Calculated properties

When SrScGaSiO6 [P21/c] is calculated with DFT-HSE06, the computed E<sub>g</sub>^dir is 6.27 eV and the computed band gap with SOC is 6.26 eV.
We ran r²SCAN+rVV10 on LiZnSnSbO<sub>6</sub> [Pnn2] and found that its energy separation to the next conduction band at the CBM is 2.51 eV, its smallest separation ΔE<sub>min</sub> to the next band for near-edge hole states is 0.00 eV, its effective hole mass m<sub>h</sub>* along the direction of smallest mass is 3.55 mₑ, its largest principal effective mass of holes is 16.3 mₑ, its energy separation between the VBM and the opposite-spin valence band edge is 0.00 eV and its splitting between the top two valence bands at the VBM is 0.13 eV.
We ran DFT-r2SCAN on Na<sub>3</sub>Cu<sub>26</sub> [P4/mmm] and found that its mass density is 6.98 g/cm3, its signed distance to the hull of all other phases (positive above) is 44 meV atom⁻¹, its atomisation energy per atom is 3.56 eV/atom and its D(E<sub>F</sub>) is 0.28 per eV per atom.
When Li<sub>3</sub>Cd<sub>20</sub>SbSe<sub>24</sub> [R3] is calculated with DFT-HSE06, the computed band gap is 0.95 eV.
We ran r²SCAN+rVV10 on the (11-20) K<sub>3</sub>SbTe<sub>3</sub> surface [R3m] and found that its ionisation potential from a semi-local functional is 3.25 eV and its electron affinity E<sub>ea</sub> calculated with a semilocal XC functional is 2.20 eV.
We ran DFT-HSE06 on Ag<sub>2</sub>GaBSe<sub>4</sub> [I-4] and found that its computed E<sub>g</sub>^dir is 1.94 eV, its computed band gap with SOC is 1.88 eV, its mass density is 5.76 g/cm3 and its signed distance to the hull of all other phases (positive above) is 25 meV atom⁻¹.
We ran DFT-r2SCAN on BaAg<sub>2</sub>HfS<sub>4</sub> [I222] and found that its formation energy from the elements is -1.33 eV/atom.
We ran DFT-r2SCAN on the (010) Ac<sub>3</sub>SiS<sub>2</sub> surface [Pmma] and found that its surface energy σ is 0.62 J/m^2.
We ran DFT-r2SCAN on Ti2TcBe [P4/mmm] and found that its formation energy from the elements is -0.38 eV/atom.
We ran r²SCAN+rVV10 on Ba<sub>5</sub>Hf<sub>4</sub>TaN<sub>10</sub> [P4/n] and found that its surface energy of the most stable facet and termination is 0.59 J/m^2.
We ran DFT-r2SCAN on LaPt12Cu21Zn2 [R-3] and found that its compression modulus is 173 GPa.
We ran r²SCAN+rVV10 on tetragonal InTe [I4/mcm] and found that its Wulff-shape surface energy Σγ_hkl A<sub>hkl</sub>/ΣA_hkl is 0.35 J/m^2, its Wulff area ratio A<sub>hkl</sub>/A<sub>total</sub> for the dominant form is 33 %, its flatness of the Wulff construction is 1, its elongation of the crystal's equilibrium form is 1.73, its sphericity (Wulff construction) is 0.93 and its energy of formation of a 5 nm nanocrystal is -0.280 eV/atom.
When LiZnGa<sub>3</sub>As<sub>4</sub> [I222] is calculated with HSEsol, the computed band gap is 1.23 eV.
We ran DFT-r2SCAN on the (110) surface of Lu<sub>2</sub>O<sub>2</sub>(CO<sub>3</sub>) [C2/c] (remark: may be polar) and found that its surface energy σ is 1.20 J/m^2.
When K<sub>4</sub>CuCl<sub>5</sub> [Cmcm] is calculated with DFT-r2SCAN, the average volume per atom is 28.7 Å3/atom.
We ran DFT-r2SCAN on Co<sub>5</sub>Cu<sub>3</sub>Al<sub>7</sub>Si [R3m] and found that its modulus of rigidity is 84 GPa and its modulus of elasticity in tension is 214 GPa.
We ran r²SCAN+rVV10 on Nd<sub>3</sub>AsSe<sub>3</sub> [I4<sub>1</sub>32] and found that its compression modulus is 50 GPa.
We ran DFT-r2SCAN on Ru<sub>2</sub>Nb<sub>3</sub>O<sub>10</sub> [P4<sub>2</sub>/mnm] and found that its compression modulus is 255 GPa.
We ran r²SCAN+rVV10 on 2H-LiNbS2 [P63/mmc] and found that its mass density is 4.34 g/cm3, its signed distance to the hull of all other phases (positive above) is -66 meV atom⁻¹ and its atomisation energy per atom is 5.16 eV/atom.
When Pd6HgAl [Fm-3m] is calculated with DFT-r2SCAN, the compression modulus is 168 GPa.
We ran DFT-r2SCAN on the (001) ordered RhIn<sub>0.8</sub>Al<sub>0.2</sub> surface [P2/m] (remark: on the first side of (001), nearest to Rh) and found that its r2SCAN E<sub>act</sub> for surface dissociation of H<sub>2</sub> (gas-phase initial state) is 0.1 eV.
When SrMnGe [P4/nmm] is calculated with DFT-r2SCAN, the computed band gap is 0.12 eV.
When MoGeSi [P4/nmm] is calculated with DFT-r2SCAN, the magnetic moment per atom is 0.00 μB per atom.
When the (101) Rh<sub>3</sub>In<sub>5</sub>SiTe surface [Fmm2] is calculated with DFT-PBEsol, the surface energy σ is 1.00 J/m^2.